compound, space group, case, functional, remark, result
monoclinic HfO2(001) on amorphous SiO2, -, Si atom (bonded to 3 O at 1.70 to 1.91 Å; 0.0 Å from the defect's centre; 1.4 Å into the amorphous SiO2 from the interface) at a regular Si atom (as a self-trapping site) (charge -2; 1.4 Å into the amorphous SiO2 from the interface) in a stack, r2SCAN ΔSCF on HSE06 geometries, atoms' shifts narrowly missed their lab check; one small model of the interface; atoms move off their sites; the frozen core made Si's shifts 12% too large in test molecules, Si 2p core-level shift with respect to the mean binding energy in the interior of a-SiO2 without the defect -2.59 eV
4H-carborundum, -, "iridium in an interstitial position, 4H polytype, charge -1, atom: Si with 3 C at 1.84 to 2.03 Å and 1 Ir at 2.15 Å, 2.2 Å from the defect", r2SCAN ΔSCF, such values missed their lab check; the frozen core may make Si's shifts 10 to 20% too large, "Si 2p BE shift referenced to the same crystallographic site in the pristine host -0.98 eV; Si 2p XPS chemical shift vs. the mean of all silicon sites in the defect-free crystal -1.00 eV; initial-state term of ΔE_B(Si 2p) (defective minus perfect crystal, same site) -0.60 eV; ΔE_B(Si 2p) due to final-state effects (vs. the same site in the pristine host) -0.38 eV"
Al2O3/4H-SiC(0001), -, Si atom (bonded to 4 C at 1.87 to 1.94 Å; 3.0 Å from the defect's centre; 3.4 Å into the 4H-SiC from the interface at the Si face (0001) of 4H-SiC) at interstitial H (charge +1; 4.6 Å into the 4H-SiC from the interface at the Si face (0001) of 4H-SiC) in a stack, r2SCAN ΔSCF on HSE06 geometries, atoms' shifts narrowly missed their lab check; one small model of the interface; the frozen core made Si's shifts 12% too large in test molecules, change in the same atom's Si 2p binding energy on introducing the defect 0.88 eV
(001)Si/Si4O5N2 structure, -, "Si atom (bonded to 1 O at 1.62 Å, 2 N at 1.70 to 1.78 Å and 1 Cl at 2.07 Å; bonded to the added Cl; 4.1 Å into the amorphous Si4O5N2 from the interface) at a Si dangling bond (backed by two N and one O) with added Cl (charge 0; 4.2 Å into the amorphous Si4O5N2 from the interface) in a stack", PBEsol ΔSCF on HSE06 geometries, atoms' shifts narrowly missed their lab check; one small model of the interface; the frozen core made Si's shifts 12% too large in test molecules; includes this model's interface dipole, "Si 2p binding energy minus its mean over interior atoms of the silicon without the defect 3.44 eV; Si 2p binding energy shift due to initial-state effects, relative to the line averaged over the silicon interior before the defect is introduced 1.91 eV; final-state relaxation part of the Si 2p chemical shift vs. the average line inside defect-free silicon 1.53 eV"
beta-Si3N4, P63/m, "Au on Si's site, charge -3, atom: Si with 4 N at 1.62 to 1.77 Å, 3.5 Å from the defect", PBEsol ΔSCF on r2SCAN geometries, such values missed their lab check; the frozen core may make Si's shifts 10 to 20% too large, "E_B(Si 2p) − E_B(Si 2p, perfect crystal) -2.09 eV"
SiO2 on the polar faces of 4H-SiC, -, Si atom (bonded to 3 C at 1.82 to 1.83 Å; 2.1 Å from the defect's centre; 6.1 Å into the 4H-SiC from the interface at the C face (000-1) of 4H-SiC) at a C vacancy (charge +2; 6.4 Å into the 4H-SiC from the interface at the Si face (0001) of 4H-SiC) in a stack, HSE06 ΔSCF, atoms' shifts narrowly missed their lab check; one small model of the interface; the frozen core made Si's shifts 12% too large in test molecules, E_B(Si 2p) − ⟨E_B⟩(Si 2p inside defect-free 4H-SiC) 1.23 eV
HfO2/SiO2 on Si0.75Ge0.25(001) strained to Si, -, Si atom (bonded to 1 O at 1.66 Å and 3 Si at 2.38 to 2.47 Å; 2.0 Å from the defect's centre; 0.4 Å into the Si0.75Ge0.25 from the Si0.75Ge0.25/SiO2 interface at the channel's upper face) at an O vacancy with added F (charge -1; 0.6 Å into the amorphous SiO2 from the Si0.75Ge0.25/SiO2 interface at the channel's upper face) in a stack, HSE06 ΔSCF, atoms' shifts narrowly missed their lab check; one small model of the interface; the alloy is an ordered stand-in; the frozen core made Si's shifts 12% too large in test molecules, change in the same atom's Si 2p binding energy on introducing the defect -1.23 eV
gallium(III) nitride, -, "defect pair of silicon substituting for gallium and indium substituting for gallium, charge +1, atom: Si with 4 N at 1.76 to 1.79 Å, part of the defect", r2SCAN ΔSCF, such values missed their lab check; the frozen core may make Si's shifts 10 to 20% too large, Si 2p core-level shift with respect to Si_Ga in the +1 charge state -0.06 eV; initial-state Si 2p binding-energy shift with respect to the Si_Ga defect with charge +1 -0.06 eV; final-state relaxation contribution to the Si 2p BE shift (reference: Si on the Ga sublattice at charge +1) 0.00 eV
Si2N2O on Si(001), -, Si atom (bonded to 1 F at 1.61 Å and 3 Si at 2.36 to 2.44 Å; bonded to the added F; 1.1 Å into the Si from the interface) at a Si dangling bond (backed by three Si) with added F (charge 0; 0.3 Å into the Si from the interface) in a stack, PBEsol ΔSCF on HSE06 geometries, atoms' shifts narrowly missed their lab check; one small model of the interface; the frozen core made Si's shifts 12% too large in test molecules, "change in the same atom's Si 2p binding energy on introducing the defect 0.98 eV; initial-state part of the defect-induced Si 2p BE shift (same atom, with vs. without the defect) 0.86 eV; final-state term of ΔE_B(Si 2p) relative to the same atom in the defect-free model 0.12 eV"
SiO2 on the polar faces of GaN, -, "Si atom (bonded to 2 O at 1.64 to 1.67 Å, 1 N at 1.79 Å and 1 Ga at 2.48 Å; 1.4 Å from the defect's centre; 1.1 Å into the amorphous SiO2 from the interface at the N face (000-1) of GaN) at an O vacancy (charge 0; 1.7 Å into the amorphous SiO2 from the interface at the N face (000-1) of GaN) in a stack", HSE06 ΔSCF, atoms' shifts narrowly missed their lab check; one small model of the interface; the frozen core made Si's shifts 12% too large in test molecules, change in the same atom's Si 2p binding energy on introducing the defect -0.24 eV
orthorhombic Hf0.5Zr0.5O2(100)/amorphous SiO2 stack, -, Si atom (bonded to 4 O at 1.58 to 1.70 Å; 4.7 Å from the defect's centre; 1.0 Å into the amorphous SiO2 from the interface) at an O vacancy with added 2 H (charge +4; 0.4 Å into the amorphous SiO2 from the interface) in a stack, r2SCAN ΔSCF on HSE06 geometries, atoms' shifts narrowly missed their lab check; one small model of the interface; the alloy is an ordered stand-in; the passivant doesn't stay bonded at the defect; the frozen core made Si's shifts 12% too large in test molecules, Si 2p core-level shift with respect to the mean binding energy in the interior of a-SiO2 without the defect 0.95 eV
a-SiO2 on a-InGaZnO4 (model 2), -, Si atom (bonded to 3 O at 1.63 to 1.64 Å and 1 N at 1.70 Å; bonded to the added N; 5.7 Å into the amorphous SiO2 from the other interface) at an O vacancy with added NH (charge 0; 6.3 Å into the amorphous SiO2 from the interface) in a stack, PBEsol ΔSCF on HSE06 geometries, atoms' shifts narrowly missed their lab check; one small model of the interface; the frozen core made Si's shifts 12% too large in test molecules, "change in the same atom's Si 2p binding energy on introducing the defect -0.37 eV; initial-state part of the defect-induced Si 2p BE shift (same atom, with vs. without the defect) -0.26 eV; final-state term of ΔE_B(Si 2p) relative to the same atom in the defect-free model -0.11 eV"
Si3N4 capped with SiO2, -, Si atom (bonded to 3 N at 1.79 to 2.07 Å; 3.5 Å from the defect's centre; 6.2 Å into the amorphous Si3N4 from the other interface) at an N vacancy (charge -3; 4.6 Å into the amorphous Si3N4 from the interface) in a stack, HSE06 ΔSCF, atoms' shifts narrowly missed their lab check; one small model of the interface; atoms move off their sites; the frozen core made Si's shifts 12% too large in test molecules; not converged with the cell's size, change in the same atom's Si 2p binding energy on introducing the defect -3.25 eV